{"compound": "Mg2Cd4AlGa", "space_group": "Amm2, No. 38", "system": "(1+1) SL", "method": "SG4", "remark": "doubtful: it includes the strain energy of another functional's geometry", "formation energy from the elements [eV/atom]": -0.01}
{"compound": "BaCo3Pb2", "space_group": "P6/mmm, No. 191", "method": "DFT (r2SCAN)", "remark": "doubtful: it includes the strain energy of another functional's geometry", "formation energy from the elements [eV/atom]": 0.41}
{"compound": "W2HfVS8", "space_group": "Pma2", "system": "2 + 2 superlattice", "method": "r2SCAN+D3(BJ)", "formation energy from the elements [eV/atom]": -1.07}
{"compound": "Nb2Co4AlGa", "space_group": "P4/nmm, No. 129", "system": "(2+2) SL", "method": "MACE-MPA-0 (machine-learned potential)", "formation energy from the elements [eV/atom]": -0.36}